Simulation summary

Hf2ZnB2 [Cmmm] by DFT-r2SCAN -> V/N 13 A^3/atom